{"formula": "4H-SiC", "case": "Mg substitutional on Si complexed with a C antisite on the Si site (Mg_Si–C_Si), 4H polytype, charge 0, spin 1, on the hexagonal site of Si and the quasi-cubic site of Si, about C1 symmetry, nucleus: C with 3 C at 1.42 to 1.56 Å, part of the defect, 2.72 Å from the atom with the most spin", "xc": "HSE06 hybrid DFT", "remark": "the ground state is unsure", "isotropic ¹³C hyperfine coupling a [MHz]": 2.81, "axial ¹³C hyperfine coupling b (A∥ = a + 2b) [MHz]": -1.38, "net spin on the atom (in its Voronoi cell) [electrons]": -0.019, "net p spin on the atom (in its PAW sphere) [electrons]": -0.021}